adsorbed Al(CH3O)(CH3) on the Al-terminated ZrAl3(110) slab in the D0₂₃ structure was studied in rev-vdW-DF2, where its shortest adsorbate-to-substrate Al–Zr bond distance equals 2.82 Å, its shortest Al-Al bond length at the adsorbate/surface interface equals 2.87 Å, its shortest adsorbate-to-substrate O–Al bond distance equals 1.88 Å, its Al–C bond length in the adsorbate equals 1.97 Å, its Al–O bond length in the adsorbate equals 1.87 Å and its C–O bond length in the adsorbate equals 1.44 Å.
the gas-phase dissociative ionization e⁻ + RhCp(PH3) → Rh(PH3) + Cp⁺ + 2 e⁻ was studied in CCSD(T)//ωB97X-D3(BJ) (remark: not checked against measurements; a ground state's spin is unsure), where its thermochemical onset at 0 K equals 11.51 eV.